## Si(110) surface with each topmost Si atom bonded to one H atom, etch step H2O2(g) → H2O (near the surface, with no covalent bond to it) + O (on the site's own Si and its neighbour Si), with the surface's Si-Si parted (the first reaction of H2O2 near the Si-Si back bond of (*Si)(*SiH)SiF2; once the site has reacted with 1 HF), 1.25 nm² surface cell
rev-vdW-DF2//r²SCAN+rVV10 results
remark: not checked against measurements
initial-state adsorption energy E_ad (negative for binding): -0.31 eV
ΔE_rxn from isolated reactants to product: -5.22 eV

## Ge(111) surface with each topmost Ge atom bonded to one H atom, etch step (*Ge)SiBr3 + HF(g) → *GeH + SiBr3F(g) (HF breaking the last Si-Ge back bond), 1.25 nm² surface cell
RPBE//r²SCAN+rVV10 results
remark: not checked against measurements
initial-state adsorption energy E_ad (negative for binding): 0.00 eV
energy of reaction for infinitely separated reactants and products: -1.24 eV
relative energy of the adsorbed product state (separated reactants = 0): -1.07 eV
desorption energy E_des of the volatile product: -0.18 eV

## α-cristobalite SiO2(101) with 4.9 single silanols per nm², reaction O-Si(SiCl3)Cl2* + N2H4 → O-Si(SiCl3)Cl(NHNH2)* + HCl (co-reactant's ligand exchange; following O-H* + Si2Cl6 → O-Si(SiCl3)Cl2* + HCl; the grafted Si is bonded to one O of the surface; SiCl3 = trichlorosilyl), 1.63 nm² cell
HSE06-D3(BJ)//r²SCAN+rVV10 with a CCSD(T) cluster correction results
remark: not checked against measurements
reactant E_ad (negative for exothermic adsorption): -0.97 eV
energy of reaction ΔE_r (reactants and products both separated): 0.01 eV
relative energy of the adsorbed product state before desorption (separated reactants = 0): -0.24 eV
E_des of the gas-phase product: 0.25 eV

## (0001) surface of β-Si₃N₄ terminated by NH₂ (6.0 nm⁻²) and NH (6.0 nm⁻²), etch step (*N)Si(OH)3 + H2O(g) → *NH + Si(OH)4(g) (H2O breaking the last Si-N back bond, with a neighbouring group of the surface as the proton's relay; once the site has reacted with 2 H2O), 1.50 nm² surface cell
r²SCAN+rVV10 results
remark: not checked against measurements
initial-state adsorption energy E_ad (negative for binding): -0.66 eV
energy of reaction for infinitely separated reactants and products: -0.07 eV
relative energy of the adsorbed product state (separated reactants = 0): -1.21 eV
desorption energy E_des of the volatile product: 1.14 eV